NbS<sub>3</sub>SeW, neutral Se-on-S antisite (SeS) (site 2 of 3) in a sheet, 36-atom supercell by HISS (remark: doubtful: the cells may be in different spin or electronic states, so their differences needn't come from the stated change) -> DOS within ~0.4 eV of E<sub>F</sub> 0.231 states/eV per atom